PBEsol on r2SCAN+rVV10 geometries run on polar o-phase (Pca21) ZrO2 (001) film with 6 layers of metal ions and vacuum on both sides, polar axis c, with 2 × (OH⁻ added on the positive face and H⁺ added on the negative face) per 27 Å² cell, faces named by its polarization as cut (remark: not checked against measurements; the film left that phase as it relaxed, and what it became depends on the search; rough, as the bare film leaves this phase) finished: energy of reaction of the pristine film with H2O, per charge pair formed on its faces (negative if exothermic) = -2.254 eV